1. copper (Cu) in No. 225, ordered alloy formed by replacing 1 out of every 16 Cu atoms with Nb, neutral Cu15Nb cell with Im-3m symmetry, [110] tension, lateral contraction and shears free to relax: RPBE (remark: not checked against measurements; earlier instabilities weren't tested) ideal tensile strength (first peak of the true stress) 3.67 GPa, engineering tensile strain at the peak stress 6.8 %, change in the ideal tensile strength from the pure host's -17.2 %